crystal; symmetry; case; method; remark; result
reaction Al(CH3CH(CH2)CH3)(acac)* → Al(CH3CH(CH2)CH3)* + acac* on Al/Cu-terminated η2-CuAl(001) (axes b < c < a); -; acac: acetylacetonate; harmonic transition-state theory on rev-vdW-DF2; this method missed its lab check on barriers; "200 °C forward rate constant, log10(k/s⁻¹) -3.8; 300 °C forward rate constant, log10(k/s⁻¹) -0.5; 400 °C forward rate constant, log10(k/s⁻¹) 1.8; log10 of the reverse rate constant in s⁻¹ at 300 °C, per site at unit coverages 7.9"
encounter complex in the gas-phase protolytic reaction of Hf(CH3O)I3 with CH3OH yielding Hf(CH3O)2I2 and HI; -; S = 0; ωB97X-D3(BJ); -; "entropy change from the isolated reactants at 298 K and 1 bar -149.4 J/(mol K); Hirshfeld charge of the first reactant fragment -0.20 e"
Mg dissolved interstitially in a-SiCN:H with 21% H; -; charge 0 e, most stable site in each amorphous cell, cell-averaged; HSE06 on r2SCAN geometries; "not checked against measurements; the glass is a bond-switching model; the guest binds to a flaw of the glass in some cells; the glass settled further in some cells"; insertion energy relative to an isolated Mg atom -2.61 eV
initially bare Nb(110), after adsorbing 4.3 I per nm²; -; removal of one surface atom as Nb(g), 0.92 nm² cell; RPBE//r2SCAN+rVV10; "not checked against measurements; an upper bound"; lowest removal energy found among the sites, with any ligands supplied by the surface 7.49 eV
Cl_1 on Ta(100); -; -; transition-state theory on RPBE with r2SCAN+rVV10's prefactor; the same calculation in r2SCAN+rVV10 missed its lab check on barriers; "per-path rate constant for hopping in the lowest-barrier direction at 25 °C 4.7e+10 s⁻¹; per-path rate constant for hopping in the lowest-barrier direction at 100 °C 1.2e+11 s⁻¹"
clean Ni(111); -; "surface Ni atom (bonded to 9 Ni, and to C and Mo of the adsorbate; 0.1 Å above the adsorbate-free surface's top heavy atom; one of 2 alike) beside reacted Mo(CO)6 (split into C5MoO5 (on Ni) and CO (on Ni)), at a coverage of 1.20/nm²"; r2SCAN ΔSCF on r2SCAN+rVV10 geometries; "its lab check passed, but had no case like this; its calibration, in a metal, may not carry over; other products may be lower; about the mean of a spin-split line"; Ni 2p3/2 core-level binding energy (CLBE, Fermi-level reference, aligned to one measured peak) 851.94 eV
aqueous etching of the Ge-Ge bond of a corner GeH-Ge on a ten-atom germanium cage capped with H (a cluster model of a (111) germanium face) by HF2⁻; -; with 3 extra water molecules treated explicitly, 1 mol L⁻¹ etchant, direct pathway involving no adduct; ωB97M-V/C-PCM//B3LYP-D4; "this method missed its lab check; no saddle was found, so a constrained structure stands in for it"; Gibbs free energy of TS1 relative to the separated reactants (Ge-F formation, Ge-Ge cleavage, 2 H transfers) at 25 °C 151.0 kJ/mol
a-SiO2 with 4.1 OH/nm²; -; "reaction O-H* + O-B(OH)2* → (O)2B(OH)* + H2O (condensation; following O-H* + BCl3 → O-BCl2* + HCl and then O-BCl2* + H2O → O-BCl(OH)* + HCl and then O-BCl(OH)* + H2O → O-B(OH)2* + HCl; the grafted B is bonded to one O of the surface), A = 1.45 nm² per surface cell"; r2SCAN+rVV10; one patch of a glass that a learned potential made; length of the newly formed B-O bond in the product 1.37 angstrom
amorphous InGaZnO_x (In/Ga/Zn molar ratio 3/1/2); -; "O atom (of a hydroxyl; neighbours Zn at 1.88 Å (which has 4 O), Zn at 1.97 Å (5 O); H at 0.972 Å; 0.97 Å from the defect) at interstitial H (charge +1; as a hydroxyl; nearest metals Zn at 2.3 Å, Zn at 2.5 Å, Zn at 2.8 Å, Ga at 3.1 Å and Zn at 3.1 Å)"; r2SCAN ΔSCF; "a learned potential made the glass; without the cell's charged background, about 0.2 eV higher per unit of positive charge"; O 1s binding energy relative to the average for oxygen in the defect-free film 1.38 eV
MgZn7Se8; No. 216; interstitial iron (Fe_i), alloy with an ordered atomic arrangement; r2SCAN with HSE06 band edges; "a lower state may be missing; a further charge may be stable"; lowest value of q among the stable charge states 0.00 e
Mo(110)-(2×1) with 0.5 ML of O in threefold hollow sites; -; "surface Mo atom (bonded to 2 O and 10 Mo, and to N of the adsorbate; 1.0 Å below the adsorbate-free surface's top heavy atom) beside intact adsorbed Hf(NEtMe)4, at a coverage of 0.55/nm²"; r2SCAN ΔSCF on r2SCAN+rVV10 geometries; "its lab check passed, but had no case like this; at best metastable, as a reacted form is lower"; "Mo 3d5/2 core-level binding energy (CLBE, Fermi-level reference, aligned to one measured peak) 228.33 eV; ΔBE(Mo 3d5/2) vs. the substrate peak 0.43 eV; initial-state contribution to the Mo 3d5/2 core-level shift relative to the substrate peak 0.49 eV; ΔBE_final(Mo 3d5/2) vs. substrate peak -0.06 eV"
interstitial O near the interface of orthorhombic Hf0.5Zr0.5O2(100) on amorphous SiO2; -; 5.6 Å into the orthorhombic Hf0.5Zr0.5O2 from interface 2, bonded to 2 Hf + 1 O at charge 0, bonded to 2 Hf + 1 Zr at charge -2; HISS; "one site in one model; a metastable level in HSE06; the same calculation in HSE06 missed its lab check"; "CTL (0/-1) relative to the o-Hf0.5Zr0.5O2 VBM 3.56 eV; CTL (-1/-2) relative to the o-Hf0.5Zr0.5O2 VBM 2.26 eV"
a-GaZnO (Ga:Zn = 1:2); -; "O atom (bonded to 4 Zn; 2.96 Å from the defect) at an O vacancy holding one H (charge -1; as H on metal; the missing O was bonded to 1 Ga and 3 Zn; nearest metals Ga at 1.7 Å, Zn at 1.9 Å, Zn at 2.1 Å, Zn at 2.3 Å and Ga at 3.5 Å)"; r2SCAN meta-GGA; "not checked against measurements; a learned potential made the glass; metals trap two of the electrons, and in HSE06 such forms are almost never as stable as charge +1; without the cell's charged background, about 0.2 eV higher per unit of positive charge; with the core hole its sign may differ"; "O 1s binding energy shift without final-state effects, relative to the O average in the defect-free film -0.40 eV; O 1s binding energy shift without final-state effects, relative to the same atom in the absence of the defect -0.26 eV"
Si-O bond cleavage in the Si(OH)3-OC(O)CH3 cluster model of deposited SiO2 by HF in aqueous solution; -; 1 M etchant, 3 more waters treated explicitly, associative channel; LC-ωPBE-D3(BJ)/SMD//B3LYP-D4; "this method missed its lab check; in ωB97M-V/SMD it lies below a neighboring minimum, so is no barrier from that side"; Gibbs free energy of TS3 (Si-O bond cleavage and H transfer) relative to the separated reactants at 25 °C 7.4 kJ/mol
Ta4N5; No. 87; antimony on the tantalum site (Sb_Ta); RPBE on r2SCAN geometries; not checked against measurements; solution energy of Sb relative to bulk Sb and bulk Ta 6.47 eV
amorphous Al2O3 with fluorine, reconstructed; -; one impact of a neutral 50 eV Ar atom, normal incidence, aimed 0.1 Å from the highest Al atom, on a line passing 0.84 Å from an F 1.3 Å above the top and 0.10 Å from an Al at the top, slab at 0 K; r2SCAN+rVV10 on r2SCAN geometries; "not checked against measurements; one trajectory, not a mean; a learned potential made the glass"; post-impact energy of the relaxed slab and all species leaving it, kinetic energy excluded, with respect to the original slab and the isolated projectile 1.76 eV
interstitial C diffusion along the (110) twin boundary in MnP-type NiSi; -; -; r2SCAN meta-GGA; not checked against measurements; ΔE_seg (reference: same defect in bulk NiSi, negative = segregation favored) -0.74 eV
shorted Mo(110)/w-Al0.67Sc0.33N(0001)/W(110) stack, listed bottom/film/top; -; 8 cation planes thick, ordered alloy with zigzag chains of the rarer cation, bcc Mo and bcc W strained to fit the film, abrupt single-domain model; r2SCAN+rVV10; not checked against measurements; "lower principal strain of the bottom electrode to fit the film (positive if tensile) -4.3 %; higher principal strain of the bottom electrode to fit the film (positive if tensile) 3.6 %; lower principal strain of the top electrode to fit the film (positive if tensile) -4.7 %; higher principal strain of the top electrode to fit the film (positive if tensile) 3.2 %"
the aqueous oxidation of the Ge-H bond of GeH3-H by H2O2 with HF; -; 3 further explicit waters, etchant at 1 mol/L, its parts already together, one-step oxidation; r2SCAN-D4/SMD//B3LYP-D4; "this method missed its lab check; the change with temperature is unreliable; B3LYP-D4 and ωB97M-V disagree, so the saddle may be misplaced; ωB97M-V's barriers for Ge and SiGe are far above those from measured etch rates"; log10 k (Eyring, per bond, k in s⁻¹, 80 °C, 1 M preassociated etchant) -0.9
BP (F-43m) with 6.25% of the B atoms replaced by Ge (2.7×10²¹ cm⁻³); -; periodic neutral impurities, r2SCAN lattice of the undoped host, spin-orbit coupling neglected; HSE06 on r2SCAN geometries; not checked against measurements; EF − EC (undoped host with the same number of electrons in jellium) 0.486 eV
amorphous In-Ga-Zn oxide (In:Ga:Zn = 10:1:1); -; In atom (bonded to 6 O at 2.06 to 2.48 Å), defect-free, quenched sample 6; r2SCAN with semicore states; "such values missed their lab check, which had only other elements; a learned potential made the glass"; C_Q (e²qQ/h) of ¹¹⁵In 354 MHz
InAl3As4; No. 215; hafnium on the indium site (Hf_In), alloy with an ordered atomic arrangement; HSE06 hybrid DFT; this method missed its lab check on levels; "zero-phonon energy for hole capture at a centre of charge 0 1.68 eV; reorganization energy for hole capture by the q = 0 defect 0.12 eV; free-to-bound emission peak (radiative hole capture, initial q = 0) 1.56 eV; emission bandwidth at room temperature for hole capture by a center of charge 0 0.18 eV"
ruthenium; No. 194; tensile loading in the [2-1-13] direction, uniaxial stress state; r2SCAN meta-GGA; past the first instability in r2SCAN; "minimum Ru–Ru distance at maximum stress among atoms that are neighbors in the unstrained crystal 2.61 angstrom; maximum Ru-Ru distance at maximum stress among pairs that are neighbors at zero strain 2.93 angstrom"
breaking of the Si–H bond in SiH(OH)2-H by aqueous OH⁻; -; 1 M etchant, 3 more waters treated explicitly, associative channel; r2SCAN-D4/SMD//B3LYP-D4; this method missed its lab check; relative free energy of the product complex (PC) at 25 °C, with the sum of the isolated reactants set to zero -107.7 kJ/mol
gallium nitride; -; scandium-nitrogen pair (Sc_Ga–N_i), spin magnetic moments of 1 and 2 μB in charge states +2 and +1, respectively; HISS; such values missed their lab check; "E(q = +2, Req of q = +1) − E(q = +2, Req of q = +2) 1.24 eV; SHR in charge state +2, from the geometry of charge state +1 26; effective harmonic phonon energy of the q = +2 potential energy curve in the +2/+1 configuration coordinate diagram 44 meV; E(q = +1, Req of q = +2) − E(q = +1, Req of q = +1) 1.76 eV; SHR in charge state +1, from the geometry of charge state +2 27; effective harmonic phonon energy of the q = +1 potential energy curve in the +2/+1 configuration coordinate diagram 64 meV"
gaseous MoCl4(thf)2; -; name: tetrachlorobis(tetrahydrofuran)molybdenum; ωB97M-V//ωB97X-D3(BJ); not checked against measurements; "EA (vertical) 2.46 eV; EA_ad 2.97 eV; E(neutral) − E(anion) at the anion's equilibrium geometry 3.20 eV"
the third transition state in the aqueous cleavage of the Si-Ge bond of SiH(GeH3)F-GeH3 (a cluster model of SiGe) by HF; -; "3 further explicit waters, etchant at 1 mol/L, associative path; at this point: H transfer"; ωB97M-V/SMD//B3LYP-D4; -; leaving-germanium IAO charge -0.21 e
clean Pd(111); -; ordered monolayer of the thiol C4H10S (R-SH → RS* + ½ H2, R = butyl), coverage 3.81 molecules nm⁻², 1 per surface cell; r2SCAN+rVV10 on rev-vdW-DF2 geometries; "not checked against measurements; r2SCAN+rVV10's magnetism here may be an artefact"; "grafting energy per molecule from the vapour onto the ungrafted surface (favourable when negative) -2.10 eV; bare-surface work function Φ0 5.35 eV"
Zr(CH3)2(ads) → Zr(CH3)(ads) + CH3(ads) on Al-terminated ZrAl3-type ZrAl3(110); -; -; r2SCAN+rVV10//rev-vdW-DF2; this method puts whole depositions too far uphill; ΔEr (each adsorbed species calculated separately) 0.59 eV
amorphous InGaZnO_x (In/Ga/Zn molar ratio 1/3/6); -; "Zn atom (neighbours O at 1.93, 1.99 and 2.00 Å; H at 1.65 Å; nearest metal Zn at 2.84 Å; 1.65 Å from the defect) at an O vacancy holding one H (charge -1; as H on metal; the missing O was bonded to 1 In, 1 Ga and 2 Zn; nearest metals Zn at 1.9 Å, Zn at 2.0 Å, Ga at 2.0 Å, In at 2.2 Å and Zn at 2.8 Å)"; HSE06 on r2SCAN geometries; "such values missed their lab check; a learned potential made the glass; it may ionize in a larger cell; metals trap two of the electrons, and in HSE06 such forms are almost never as stable as charge +1"; "⁶⁷Zn C_Q 17.8 MHz; electric-field-gradient (EFG) asymmetry η 0.37"
Pca2₁ Hf0.5Zr0.5O2 with 12.5% Ti on the cation sites; -; film orientation (111), biaxial strain +2%, one Hf14Zr14Ti4O64 SQS, switching path: uniform, via Pbcm, oxygen through the cation planes; HSE06 on r2SCAN+rVV10 geometries; not checked against measurements; polarization reversal barrier 182.5 meV per formula unit
amorphous InGaZnO_x (In/Ga/Zn molar ratio 1/2/1); -; "Ga atom (bonded to 4 O; 3.79 Å from the defect) at an O vacancy (charge +2; the missing O was bonded to 2 In, 1 Ga and 1 Zn; nearest metals In at 2.3 Å, In at 2.5 Å, Ga at 2.5 Å, Zn at 2.5 Å and In at 3.3 Å)"; LAK on r2SCAN geometries; "such values missed their lab check; a learned potential made the glass"; NQCC C_Q for Ga-71 13.3 MHz